Calculated properties

formula	symmetry	method	remark	formation energy per atom [eV/atom]	expt.
Ti3CN2	Immm, orthorhombic	WC	doubtful: it includes the strain energy of another functional's geometry	-1.64	-
Ca2Ge	P63/mmc	MACE-MPA-0 (machine-learned potential)	-	-0.58	-
MgCdSe2	R3m	LDA	-	-0.89	-
PbTiO3	P4mm, tetragonal	rVV10	-	-2.56	formation enthalpy = -1195 kJ/mol, or -2.4765 eV/atom (298 K)